Simulation summary

Within BEEF-vdW, MgSnSe2 (space group P6_3mc) (+1.6% uniaxial strain along [1-100]) is found to have an energy relative to the unstrained cell of 0.747 meV/atom and a uniaxial stress, positive in tension of 0.516 GPa. Al3RuNb2 (space group P6_3/mmc) was studied in r2SCAN, where its lattice constant a equals 5.176 Å, its lattice constant c equals 7.993 Å, its density equals 6.588 g/cm³ and its mean distance to the nearest neighbour equals 2.623 Å. spinel Ni2GeO4 (-1% biaxial strain in the (001) plane) was studied in PET-OMat-S (machine-learned potential), where its lowest optical phonon at the zone centre (negative if imaginary) equals 147.9 cm⁻¹. BiNb2Li3O9 (space group P-3m1) was studied in vdW-DF3-opt1, where its volume equals 13 Å³ per atom. Within PBEsol, Zn3Pd2Ti (space group P4mm) is found to have a net moment of 0.1 μB per atom. Al3Ni2V (space group P4/mmm) was studied in r2SCAN+rVV10, where its density of states within about 0.2 eV of the Fermi level equals 0.422 states/eV per atom. Within SCAN+rVV10, Pb2SrS3 (space group P-3m1) (on the lattice of SrPb2Se3) is found to have a calculated smallest direct gap of 1.535 eV. CoMnCaP2 (space group I-4m2) was studied in PET-OMat-S (machine-learned potential), where its volume equals 15 Å³ per atom. Ca2SrSSe2 (space group Immm) was studied in HSE06, where its volume equals 27 Å³ per atom. Within HSE06, Zr2TiSi2 (space group P4/mbm) is found to have a calculated band gap of 0.0 eV. Within r2SCAN+D3(BJ)-ATM, PdF4 (space group Fdd2) (+2.4% biaxial strain in the (001) plane) (remark: doubtful) is found to have a mean electronic relative permittivity of 4.158 and a long-wavelength refractive index (mean over directions) of 2.039. Within LDA, Ba3InO (space group Pm-3m) is found to have a volume of 31 Å³ per atom.